Simulation summary

## tetragonal Al₄Pd₅Sc [P4/mmm, no. 123]
GGA-PBEsol results
bulk elastic modulus: 157 GPa